Calculations on hexagonal 2H-WS2 (P63/mmc) with S sites 1% occupied by Sb (3.7×10²⁰ dopants/cm³) (bulk layered structure, periodically repeated neutral impurities, r2SCAN+rVV10 lattice of the pure host, spin-orbit coupling not included) with LAK on r2SCAN+rVV10 geometries (remark: the same calculation in HSE06 missed its lab check) yield an optical effective mass of holes m*_opt of 0.741 m0 and an unscreened plasma frequency of 0.827 eV. With DD-RSH-CAM, we obtain for K on Mg's site in MgZn3Se4 (P-43m) (an ordered alloy) (remark: a further charge may be stable; this method missed its lab check) a max. stable charge state q of 1 e and a lowest thermodynamically stable charge state of -1 e. Calculations on the aqueous cleavage of the Sn-O bond of Sn(OH)3-OGa(OH)2(H2O) (a cluster model of an oxide of In, Ga, Zn or Sn, such as IGZO or ITO) by acid hydrolysis with H3O⁺ (3 additional explicit water molecules, 1 M etchant, hydrolysis) with ωB97M-V/SMD//B3LYP-D4 (remark: this method missed its lab check; includes the metal's uptake of water; the metal may hold too few waters; forms with a further bridge, which can be much lower, were left out) yield an electronic energy change on forming the reactant complex from the isolated reactants of -165.4 kJ/mol and an electronic energy change from isolated reactants to the transition state for tin–oxygen bond cleavage of -120.4 kJ/mol. With DD-RSH-CAM, we obtain for Mn_Ga in tetragonal ordered Ga0.5Al0.5Sb (P-4m2) (ordered alloy) a d_min(Mn–Sb), q = 0 of 2.73 Å, a Mn off-site displacement, q = 0 of 0.01 Å, a d_min(Mn–Sb), q = -1 of 2.73 Å and a Mn off-site displacement, q = -1 of 0.01 Å. Calculations on an O atom (bonded to 3 In and 1 Ga; 3.33 Å from the defect) at interstitial H (charge -1; as a hydroxyl; nearest metals In at 2.6 Å, In at 2.6 Å, In at 2.7 Å, In at 2.7 Å and In at 3.1 Å) in indium gallium oxide (amorphous, 3 In per 1 Ga) with r²SCAN (remark: such values missed their lab check; a learned potential made the glass; metals trap two of the electrons, and in HSE06 such forms are almost never as stable as charge +1; includes a lasting rearrangement of the glass) yield a ¹⁷O QCC (C_Q) of 2.09 MHz and a η (EFG) of 0.71. Calculations on a Cl atom (bonded to Al, and to Zr of the surface; accepting an H bond from O) of intact adsorbed AlMe2Cl on hydroxylated monoclinic ZrO2(-111), with 4.5 bridging OH per nm² (coverage 0.75 per nm²) with r2SCAN+rVV10 (remark: partly dissociated, with a bond stretched by over 18%; a bond of the surface opens) yield a d(Cl–Al) of 2.61 Å, a Cl–Zr bond length to the surface of 2.74 Å, a H···A distance as acceptor A in O–H···A of 2.26 Å and a vertical offset Δz from the highest non-H atom of the pre-adsorption surface of 1.1 Å. With LAK on r2SCAN geometries, we obtain for a Ga atom (bonded to 4 O; 3.32 Å from the defect) at interstitial H (charge -1; as a hydroxyl; nearest metals Ga at 2.4 Å, Ga at 2.5 Å, Ga at 2.5 Å, Ga at 2.7 Å and Ga at 2.8 Å) in amorphous In-Ga oxide (In:Ga = 1:5) (remark: such values missed their lab check; a learned potential made the glass; metals trap two of the electrons, and in HSE06 such forms are almost never as stable as charge +1; the sign means little, as η is near 1) a nuclear quadrupole coupling constant C_Q of ⁷¹Ga of 13.6 MHz. With r2SCAN+rVV10, we obtain for the ligand transfer F* + NbCl5 → Cl* + NbFCl4, which hands Cl to a top Hf atom (originally bonded to 5 F and 3 O) on fluorinated monoclinic HfO2(-111) surface at a F coverage of 18.3 nm⁻² (1.31 nm² supercell) (remark: not checked against measurements; the starting site has a lower form; the surface is metastable, as it has a lower form) a ΔE of the deepest bound state found vs. the separated reactants of -1.11 eV. With optB88-vdW//rev-vdW-DF2, we obtain for the cleavage of N2H4* into NH2NH* and H* on the (10-15) face of ruthenium predosed with 1.2 chd per square nanometre (1.69 nm² cell, chd: 1,3-cyclohexadiene) (remark: the same calculation in rev-vdW-DF2 missed its lab check on clean surfaces' barriers; any barrier to entering the layer is left out) an E_TS relative to the gas-phase reactant of -0.83 eV. Calculations on an O atom (neighbours Ga at 1.88 Å (which has 4 O), Zn at 1.95 Å (4 O), In at 2.13 Å (6 O), Zn at 2.16 Å (4 O)) in amorphous InGaZnO4 of low density (5.24 g/cm³) (defect-free, quenched sample 7, 1 eV broadening, energy scale calibrated to ZnO's measured peak) with r2SCAN with half a core hole (remark: such values missed their lab check; a learned potential made the glass) yield an O K-edge absorption threshold (taken at a cross-section of 0.25 Mb) of 532.03 eV, a normalized first moment of the O K-edge XAS spectrum over 528–548 eV of 539.09 eV and a photon energy hν of the single maximum in the O K-edge photoabsorption cross-section of 538.3 eV. Calculations on an extra Mg atom in amorphous SrTiO3 (charge +2, Fermi level at mid-gap, mean over cells' lowest sites) with r2SCAN+rVV10 on r2SCAN geometries (remark: not checked against measurements; a learned potential made the glass) yield an E_sol vs. bulk Mg of -3.47 eV and an E_sol (ref. free Mg atom) of -5.29 eV. Calculations on [Bi(C2H3O2)2(H2O)5]+ in aqueous media (distorted dodecahedral, singlet, ligand bound by 3 carboxyl O; ligand, in any protonation state: acetate) with B3LYP-D4/C-PCM with no outer waters yield an O–H distance for the bond involving the most positive hydrogen atom of 0.972 Å, a ZPE correction of 580.9 kJ/mol and a CN(Bi) of 8.